Computed values

| crystal | system | method | remark | result |
|---|---|---|---|---|
| amorphous In-Ga-Zn oxide (In:Ga:Zn = 2:1:1) | O atom (bonded to 3 In; 3.94 Å from the defect) at an O vacancy holding one H (charge -1; as H on metal; the missing O was bonded to 1 In, 1 Ga and 1 Zn; nearest metals In at 2.2 Å, In at 2.6 Å, Ga at 3.3 Å, Zn at 3.6 Å and Ga at 3.8 Å) | r2SCAN | such values missed their lab check; a learned potential made the glass; it may ionize in a larger cell; metals trap two of the electrons, and in HSE06 such forms are almost never as stable as charge +1; includes a lasting rearrangement of the glass | ¹⁷O NMR quadrupolar coupling parameter C_Q 2.77 MHz; electric-field-gradient (EFG) asymmetry η 0.81 |
| low-density a-InGaZnO4 (ρ = 4.75 g/cm³) | O atom (bonded to 1 In, 1 Ga and 1 Zn at 1.82 to 2.07 Å) (the higher in coupling of 2 such), defect-free, melt-quenched sample 6 | HSE06 on r²SCAN geometries | such values missed their lab check; a learned potential made the glass | ¹⁷O NMR quadrupolar coupling parameter C_Q 5.66 MHz |
| amorphous Ga2O3 | O atom (bonded to 3 Ga; 3.15 Å from the defect) at an O vacancy (charge +2; the missing O was bonded to 3 Ga; nearest metals Ga at 2.4 Å, Ga at 2.5 Å, Ga at 2.6 Å, Ga at 3.5 Å and Ga at 3.5 Å) | HSE06 on r²SCAN geometries | such values missed their lab check; a learned potential made the glass; includes a lasting rearrangement of the glass | ¹⁷O NMR quadrupolar coupling parameter C_Q 6.29 MHz |
| amorphous In-Ga-Zn-O (In:Ga:Zn = 2:2:1) | O atom (bonded to 2 In and 1 Ga; 2.67 Å from the defect) at interstitial H (charge -1; as H on metal; nearest metals Ga at 1.5 Å, Ga at 2.5 Å, In at 2.6 Å, In at 3.0 Å and In at 3.1 Å) | LAK on r²SCAN geometries | such values missed their lab check; a learned potential made the glass; usually not the lowest form at this charge; includes a lasting rearrangement of the glass | ¹⁷O NMR quadrupolar coupling parameter C_Q 4.29 MHz |